First-principles data

We ran one-shot HSE06 on r²SCAN+rVV10 orbitals and geometries on a free-standing (111) film of 5 cation layers cut from cubic (Fm-3m) HfO2 (with 2 × (O replaced by 2 F) on each face per 44 Å² cell) (remark: not checked against measurements; the film left that phase as it relaxed, and what it became depends on the search) and found that its area-normalized excess energy ΔE/2A (average of both faces, relative to the crystal and free HF and H2O at 0 K) is -0.775 J m⁻² and its energy with respect to the bulk monoclinic (P21/c) phase and isolated HF and H2O molecules at 0 K is 25.4 meV per cation.
We ran r²SCAN on r²SCAN+rVV10 geometries on a surface Pt atom (bonded to 9 Pt, and to Ta of the adsorbate; 0.1 Å above the adsorbate-free surface's top heavy atom; one of 2 alike) beside the adsorbed product of the step TaCl5 → TaCl4* + Cl* on bare Pt(111) (coverage 0.94 per nm²) (remark: the program warned about the relaxation's electronic state; the product may have lower forms) and found that its ground-state q_Bader(Pt) is -0.24 e and its final-state partial charge on Pt from Bader analysis, including the charge of the core hole is -0.15 e.
When HF2⁻-induced splitting of SiH2(GeH3)-GeH3 (SiGe model cluster) at its Si–Ge bond under aqueous conditions (associative attack at 1 molar etchant, with 2 more water molecules included explicitly) is calculated with LC-ωPBE-D3(BJ)/SMD//B3LYP-D4 (remark: this method missed its lab check), the complexation free energy at 25 °C (reactant complex minus separated reactants) is 28.7 kJ/mol, the ΔG‡(TS1) vs. separated reactants (Si–F formation, 25 °C) is 68.0 kJ/mol, the ΔG(INT1, adduct) at 25 °C relative to separated reactants is 65.1 kJ/mol, the second-intermediate free energy referenced to the free reactants (bond broken, entering group bonded to the centre, 25 °C) is 100.9 kJ/mol, the TS3 free energy relative to infinitely separated reactants (Si–F bond-forming step with 2 H transfers, T = 25 °C) is 102.0 kJ/mol and the relative Gibbs energy of the post-reaction complex (25 °C, separated reactants as zero) is -45.2 kJ/mol.
When a ferroelectric Pca2_1 Hf0.5Zr0.5O2(001) film sandwiched between O-terminated IrO2(100) electrodes under short-circuit conditions (8 cation planes thick, ordered alloy, rutile IrO2 strained to fit the film, abrupt single-domain model, polarization counted from cubic fluorite, with 1/2 N added for each outermost cation at its top interface, polarized toward the top interface) is calculated with LDA on r²SCAN+rVV10 geometries (remark: the same calculation in HSE06 missed its lab check), the EC − EF at the interface that the polarisation points away from is 3.00 eV, the n-type Schottky barrier with polarisation pointing towards the interface is 2.26 eV, the hole barrier height for polarization directed away from the interface is 0.94 eV and the hole SBH at the interface on the head side of the polarization vector is 1.68 eV.
When an S atom (bonded to 2 O, and to Ni of the surface) of intact adsorbed SO2 on bare, unpassivated NiSi(010) (space group No. 62, Pnma setting, b shortest) (0.89 nm⁻² coverage) is calculated with PBEsol ΔSCF on r²SCAN+rVV10 geometries (remark: its lab check passed, but had no case like this; the thin slab distorts; the surface is metastable, as it has a lower form), the BE(S 2p3/2) relative to the Fermi edge with single-line experimental calibration is 164.71 eV.
When Fe on Y's site in cubic Y2O3 (Ia-3) (charge -2, spin 3/2, on the Y site with 6 O at a mean 2.28 Å, about C1 symmetry, nucleus: O with 4 Y at 2.22 to 2.29 Å, 3.72 Å from the atom with the most spin) is calculated with PBEsol on HSE06 geometries (remark: the sign means little, as η is near 1), the CQ(¹⁷O) is 0.88 MHz.
When an O atom (neighbours Ga at 1.85 Å (which has 4 O), Ga at 1.85 Å (4 O), In at 2.31 Å (5 O); 2.44 Å from the defect) at an O vacancy (charge 0; the missing O was bonded to 2 In and 2 Ga; nearest metals In at 1.9 Å, Ga at 2.1 Å, Ga at 2.2 Å, In at 2.4 Å and Zn at 2.9 Å) in amorphous InGaZnO_x (In/Ga/Zn molar ratio 2/1/2) (1 eV line broadening, absolute energy scale set by the measured peak of ZnO) is calculated with r²SCAN with half a core hole (remark: not checked against measurements; a learned potential made the glass; it may ionize in a larger cell), the O K-edge absorption cross section at the 1st of 3 peaks is 0.89 Mb, the O K-edge absorption cross section at the 2nd of 3 peaks is 0.90 Mb and the oxygen K-edge X-ray absorption cross section at peak 3 of 3 is 0.50 Mb.
When the reaction Sc(cyclo[CCHCHCHCH])Cp2* → ScCp2* + cyclo[CCHCHCHCH]* on Sc/Si-terminated ScSi(010) (axes c < a < b) is calculated with rev-vdW-DF2 (remark: the saddle has no imaginary mode on a rigid slab; the barrier may be too low, as DFT didn't follow the whole path), the Sc–C distance in the transition state, breaking bond is 4.01 Å, the net Bader charge on the adsorbate in the activated complex is -1.54 e and the ZPE correction to the forward barrier is 0.00 eV.
When Au on Ti's site in tetragonal SrTiO3 (I4/mcm) (charge -2, spin 1/2, about C1 symmetry, nucleus: O with 1 Ti at 1.84 Å, 1 Au at 2.10 Å and 4 Sr at 2.59 to 2.97 Å, 2.1 Å from the atom with the most spin, mean of 4 alike) is calculated with DD-PBE0 on HSE06 geometries (remark: this charge is never the stable one; some of the distortion may be the host's own), the ¹⁷O isotropic hyperfine coupling constant is -76.8 MHz, the anisotropic ¹⁷O hyperfine coupling constant b (A∥ = a + 2b) is -14.0 MHz, the CQ(¹⁷O) is -3.70 MHz and the ∫(ρ↑ − ρ↓) dV over the atom's Voronoi cell is 0.087 electrons.
When the product complex of the gas-phase protolysis ReF6 + N2H4 → Re(NH2NH)F5 + HF (doublet) is calculated with r²SCAN-D4//ωB97X-D3(BJ) (remark: not checked against measurements; spin-contaminated; strong spin-orbit coupling is left out), the enthalpy relative to the separated reactants at 298 K is -117.3 kJ/mol.
When gaseous Si(NEtMe)(OMe)2 (name: (ethylmethylamido)dimethoxosilicon) is calculated with G0W0@ωB97X-D3(BJ)//ωB97X-D3(BJ) (remark: not checked against measurements), the ionization energy of occupied level 25, counted from the highest, degenerate levels grouped is 27.7 eV, the ionization energy of occupied level 26, counted from the highest, degenerate levels grouped is 30.8 eV and the ionization energy of occupied level 27, counted from the highest, degenerate levels grouped is 31.3 eV.
We ran r²SCAN on r²SCAN+rVV10 geometries on a C atom (in C6H17N2OZr; bonded to 2 H, N and C; one of 2 alike) of the adsorbed product of the step O-Zr(NEtMe)3* + H2O → O-Zr(NEtMe)2(OH)* + HNEtMe (earlier: Zr(NEtMe)4 binds at O-H and loses NEtMe as HNEtMe) on hydroxylated h-La2O3(0001) with 10.0 OH nm⁻² (0.83 nm⁻² coverage) (remark: one of several forms of this termination; the surface is metastable, as it has a lower form; the product may have lower forms) and found that its ground-state q_Bader(C) is 0.40 e and its spread of the C 1s initial-state shifts across like atoms (highest minus lowest) is 0.16 eV.
We ran transition-state theory on HSE06-D3(BJ)//r²SCAN+rVV10 on the reaction GeCl2(g) + H* → GeHCl2* (insertion in a surface bond) at a surface Si atom on H-passivated Si(111) (periodic surface cell, 1.15 nm²) (remark: not checked against measurements) and found that its log10 of the reaction rate per free site in s⁻¹ from the gas at 1 Torr and 400 °C is -2.9, its log10 of the reaction rate per free site in s⁻¹ from the gas at 1 Torr and 600 °C is -1.9, its log10 of the reaction rate per free site in s⁻¹ from the gas at 1 Torr and 800 °C is -1.2, its log10 of the reaction rate per free site in s⁻¹ from the gas at 1 Torr and 1000 °C is -0.7, its log10 k (s⁻¹) for barrier crossing from the adsorbed state, 400 °C is 4.0 and its log10 k (s⁻¹) for barrier crossing from the adsorbed state, 600 °C is 5.9.
We ran r2SCAN on a Zn atom (neighbours O at 1.96, 2.00, 2.01 and 2.06 Å; nearest metal In at 3.00 Å; 5.05 Å from the defect) at an O vacancy holding one H (charge 0; as H on metal; the missing O was bonded to 2 In and 1 Ga; nearest metals Ga at 1.9 Å, In at 2.3 Å, In at 2.4 Å, In at 2.9 Å and Ga at 3.2 Å) in InGaZnO4 (amorphous, low density, 5.24 g/cm³) (remark: a learned potential made the glass; this form is never the stable one in HSE06) and found that its s-orbital spin population in the atom's PAW sphere is 0.007 electrons, its p-orbital spin population in the atom's PAW sphere is 0.005 electrons and its atomic d spin population ρd within the PAW radius is 0.002 electrons.
When the reaction Ge-Ge + H2S → Ge-SH + H-Ge of one molecule with one Ge-Ge bond in amorphous GeSe (mean over 3 typical bonds) is calculated with r²SCAN on r²SCAN+rVV10 geometries (remark: barely checked against measurements; a learned potential made the glass; probably about 0.2 eV too low, to judge by coupled cluster on molecules; many such bonds gave no path; at some sites the attacked bond doesn't fully break; at some sites it includes the molecule's move from another atom, where it may react more easily), the activation energy relative to the molecule's lowest-energy state next to the bond is 0.71 eV.
We ran r²SCAN+rVV10 on rev-vdW-DF2 geometries on an ordered monolayer of the carboxylic acid C7H5F9O2 (R-COOH → RCOO* + ½ H2, R = 1H,1H,2H,2H-perfluorohexyl) on bare Ru(0001) (3.17 molecules per nm², 2 per cell) (remark: not checked against measurements) and found that its monolayer formation energy per molecule from the uncoated substrate and the vapor (negative values favorable) is -1.96 eV and its WF of the uncoated surface is 5.17 eV.
When Sb on Ru's site in amorphous Ru50Ti50 (mean over sites) is calculated with PBEsol on r²SCAN geometries (remark: not checked against measurements; a learned potential made the glass), the energy of substitution with Sb and Ru chemical potentials taken from the bulk elements is -0.01 eV.
When a Li–Sc defect pair (Li_Mg–Sc_Mg) in magnesium oxide (MgO) (charge +1, spin 1/2, about Cs symmetry, nucleus: O with 6 Mg at 2.08 to 2.14 Å, 2.93 Å from the atom with the most spin, mean of 2 alike) is calculated with DD-PBE0 on HSE06 geometries (remark: HSE06, which gave the structure, may spread the hole too far), the ¹⁷O isotropic hyperfine coupling constant is -3.07 MHz, the anisotropic ¹⁷O hyperfine coupling constant b (A∥ = a + 2b) is -6.23 MHz, the CQ(¹⁷O) is -0.91 MHz and the ∫(ρ↑ − ρ↓) dV over the atom's Voronoi cell is 0.034 electrons.
When fluorine trapped by the vanadium vacancy in vanadium nitride (VN) (P-6m2, No. 187) is calculated with r2SCAN (remark: not checked against measurements), the log₁₀ cv for 50% F trapping at 100 °C (cv in vacancies per host atom) is -32.8, the log₁₀ cv for 50% F trapping at 400 °C (cv in vacancies per host atom) is -18.6 and the log₁₀ cv for 50% F trapping at 800 °C (cv in vacancies per host atom) is -12.1.
When H at an interstitial site (H_i) in cuprite cuprous oxide (charge 0, D2d symmetry, local vibrational mode: the 2nd highest of 2 found about its light atoms, 2-fold degenerate) is calculated with RPBE at r²SCAN's lattice (remark: its lab check passed, but had no case like this; may lie within the host's longitudinal optical band), the harmonic frequency is 713 1/cm.
When a Si atom (bonded to 4 O at 1.57 to 1.70 Å; 3.5 Å from the defect's centre; 0.9 Å into the amorphous Hf0.5Zr0.5O2 from the SiO2/Hf0.5Zr0.5O2 interface nearest the channel's lower face) at an O vacancy (charge +2; 2.3 Å into the amorphous SiO2 from the SiO2/Hf0.5Zr0.5O2 interface nearest the channel's lower face) in a stack of Hf0.5Zr0.5O2 on SiO2/Si(001) is calculated with PBEsol ΔSCF on HSE06 geometries (remark: atoms' shifts narrowly missed their lab check; one small model of the interface; includes a wider rearrangement of the stack; atoms move off their sites; a final state kept from drawing electrons into an empty level; the frozen core made Si's shifts 12% too large in test molecules), the XPS binding-energy shift of Si 2p from the same atom's defect-free value is -0.29 eV, the initial-state part of the defect-induced Si 2p BE shift (same atom, with vs. without the defect) is -0.20 eV and the final-state (screening) contribution to the Si 2p binding energy shift relative to the same atom in the defect-free structure is -0.09 eV.
We ran r²SCAN+rVV10 with HSE06 band edges on As at an interstitial site (As_i) in stibnite antimony trisulfide (chemical potentials referenced to the elemental phases) (remark: a lower state may be missing; not checked against measurements) and found that its defect formation energy at mid-gap is 1.38 eV and its q minimizing the formation energy E_f(q) at EF = Eg/2 above the VBM is 1 e.
We ran HSE06 on In on Al's site near the interface of Al2O3 on As-terminated In0.5Ga0.5As(001) (0.2 Å into the amorphous Al2O3 from interface 1, the upper As-terminated (001) face of In0.5Ga0.5As against Al2O3, at a site bonded to 1 As + 4 O) (remark: one site in one model; includes a wider rearrangement of the stack; not converged with the cell's size; this method missed its lab check) and found that its U_eff = E(q+1) + E(q−1) − 2E(q) at q = -1 is 0.17 eV.
When an Ni atom inserted into amorphous Si4O5N2 (Fermi energy at midgap) is calculated with PBEsol on r²SCAN geometries (remark: not checked against measurements; a learned potential made the glass), the thermodynamically stable charge state is 0.00 e.
We ran r2SCAN on zinc blende Zn0.67Mg0.33O doped with La on 4.17% of cation sites, charge-compensated by cation vacancies on 2.08% of cation sites (cell and ions relaxed to zero stress, single Zn29Mg16La2O48 SQS cell) (remark: not checked against measurements) and found that its ΔE relative to wurtzite is 40.2 meV per formula unit.
We ran r²SCAN+rVV10//rev-vdW-DF2 on HCOOH* decomposition to HCOO* + H* over Mo(110) in the presence of coadsorbed ethylcyclopentadienyl (EtCp) at 2.3 nm⁻² (cell cross-section 1.75 nm^2) (remark: the same calculation in rev-vdW-DF2 missed its lab check on clean surfaces' barriers) and found that its energy barrier for the surface reaction from the adsorbed initial state is 0.42 eV and its Ea of the reverse step, with the products adsorbed apart as the reference is 1.93 eV.
We ran HSE06 on a C–H defect pair (C_Ge–H_i) in germanium (Ge) (at the measured lattice, charge 0, spin 1/2, about C3v symmetry, nucleus: Ge with 4 Ge at 2.44 to 2.45 Å, 7.74 Å from the atom with the most spin, mean of 3 alike) (remark: the isotropic part lacks core polarization) and found that its isotropic ⁷³Ge hyperfine constant is -3.80 MHz and its b(⁷³Ge) (hyperfine tensor with A∥ = a + 2b) is -0.40 MHz.
We ran r²SCAN with semicore states on an In atom (bonded to 5 O at 2.06 to 2.53 Å) in amorphous In-Zn oxide (In:Zn = 1:2) (defect-free, quenched sample 7) (remark: such values missed their lab check, which had only other elements; a learned potential made the glass; the sign means little, as η is near 1) and found that its ¹¹⁵In C_Q is 218 MHz.
When a C atom (bonded to O and Ru, and to Cu of the surface; one of 2 alike) of intact adsorbed tricarbonyl(1,3-cyclohexadiene)ruthenium on bare Cu(111) slab (1.14 nm⁻² coverage) is calculated with r²SCAN+rVV10 (remark: partly dissociated, with a bond stretched by over 18%; at best metastable, as a reacted form is lower), the height relative to the topmost heavy atom of the surface before adsorption is 2.3 Å.
We ran r2SCAN on a Ga atom (with a share of the trapped electrons; neighbours O at 1.85, 1.90 and 1.92 Å; nearest metal Zn at 2.57 Å; 1.43 Å from the defect) at an O vacancy (charge 0; the missing O was bonded to 1 Ga and 3 Zn; nearest metals Ga at 1.4 Å, Zn at 1.7 Å, Zn at 1.7 Å, Zn at 2.3 Å and Zn at 3.3 Å) in amorphous InGaZnO_x (In/Ga/Zn molar ratio 1/1/2) (remark: not checked against measurements; a learned potential made the glass; with the core hole its sign may differ) and found that its Ga 1s BE shift (initial state only) vs. mean Ga BE of the defect-free film is 0.21 eV and its Ga 1s binding energy shift in the initial-state approximation, relative to the same atom without the defect is 0.37 eV.
We ran binary-encounter-Bethe (BEB) theory on G0W0 levels//ωB97X-D3(BJ) on gaseous Mg(O2CH)2 (name: bis(formato)magnesium) (remark: not checked against measurements) and found that its electron energy at the ionization cross section maximum is 91 eV.
When the adsorbed product of the step O-H* + Ta(NtBu)(NEt2)3 → O-Ta(NtBu)(NEt2)2* + HNEt2 on amorphous Ta2O5 with 4.7 OH groups/nm² (0.79 nm⁻² coverage) is calculated with r²SCAN on r²SCAN+rVV10 geometries (remark: one small patch, and a learned potential made the glass; the surface is metastable, as it has a lower form; the product may have lower forms), the adsorbate-induced vacuum level shift relative to the adsorbate-free surface is 0.19 eV.